Simulation summary

| compound | symmetry | case | experiment | theory | remark | result |
|---|---|---|---|---|---|---|
| CdAlBiTe | Pmn2₁ | - | - | the study of doping limits (r²SCAN+rVV10, against HSE06's band edges) | - | E_CBM − E_pin for n-type doping -0.29 eV |
| Ti₂SiN | P6₃/mmc | - | - | r²SCAN, at 300 K with vibrations | - | vibrationally corrected r²SCAN volume at 300 K 12.37 A^3/atom |
| HfZr₄N₄ | I4/m | - | - | r2SCAN | - | G 123 GPa; modulus of elasticity in tension 311 GPa |
| SbAs | R3m | (0001) surface | - | optB86b-vdW | - | γ_surf 0.36 J/m² |
| BaPb₃Te₄ | R-3m | - | - | r²SCAN+rVV10 | - | bulk modulus K 41 GPa |
| LaSbS₃ | P2₁/c | - | - | r²SCAN+D4 | - | G 6 GPa; modulus of elasticity in tension 17 GPa |
| Zr₂Co₂Pb | Cmmm | - | - | r2SCAN | - | G 53 GPa; modulus of elasticity in tension 136 GPa |
| Co₃Pd₅ | P4/mmm | - | - | RPBE | on (001) | double-layer capacitance (RPBE) 15.6 μF/cm²; potential of zero charge (RPBE) -0.07 V |
| 1T-MoS2 | P-3m1 | - | MoS2 (phase not stated): Young's modulus = 270 GPa (ultrathin 2D layer) | r²SCAN+D4 | - | G 37 GPa; modulus of elasticity in tension 88 GPa |
| BaSrLaBiO₆ | Pc | - | - | HSE06 | - | ΔH_f -2.39 eV per atom |
| Nb₃N | Pnma | Ni interstitial defect | - | r2SCAN | - | binding energy E_b of one inserted Ni atom -0.47 eV; volume change on inserting one Ni atom 12.0 Å^3; net spin moment change of the simulation cell after inserting one nickel atom 0.00 Bohr magnetons |
| antiperovskite Mn3NiN | Pm-3m | (001) surface | - | RPBE | relaxed again into space group P-4m2 | RPBE adsorption energy of H -0.42 eV |
| Ba2InTaO6 | Fm-3m | - | - | r2SCAN | - | net spin moment 0.00 μ_B/atom |
| CuHg₂AlSe₄ | I-42m | - | - | r²SCAN+rVV10 | - | computed band gap 0.19 eV |
| W₂Mo₃Si₃ | Ibam | (010) surface | - | r2SCAN | - | γ_surf 2.48 J/m² |
| MgAg₆Zn₆ | R-3 | (21-31) surface | - | RPBE | on (21−31), with the saddle 1.40 eV below the gas | activation barrier E_a for dissociating gaseous O₂ on the surface, calculated with the RPBE functional 0.00 eV |
| Pb₈Zr₅Ti₃O₂₄ | Pm | - | - | r2SCAN | - | net spin moment 0.00 μ_B/atom |
| AgIrS₂ | P2₁/m | - | - | r²SCAN+rVV10 | - | ρ 7.81 g/cm^3; energy above the convex hull of competing phases 29 meV/atom; cohesive energy (E_coh) 4.60 eV per atom |
| HfZr₃O₈ | P1 | - | - | r2SCAN | - | computed band gap 4.22 eV |
| PuPd₈ | I4/mmm | - | - | r2SCAN | - | volume 16.0 A^3/atom |
| In4SbP3 | Amm2 | (111) surface | - | r²SCAN+rVV10 | - | γ_surf 0.80 J/m² |
| Ti₃SnO₈ | P2 | - | - | G0W0 from r²SCAN (with r²SCAN's spin-orbit coupling added) | - | computed E_g^dir (G0W0+SOC) 4.37 eV; computed direct QP gap minus fundamental QP gap (G_0W_0, SOC included) 0.20 eV |
| OsPdSb₆ | Pn-3 | - | - | r2SCAN | - | ρ 8.26 g/cm^3; energy above the convex hull of competing phases -59 meV/atom; cohesive energy (E_coh) 3.65 eV per atom; Fermi-level density of states 0.01 per eV per atom |
| Pd₁₅P₂ | R-3 | (21-31) surface | - | r²SCAN+rVV10 | - | γ_surf 1.87 J/m² |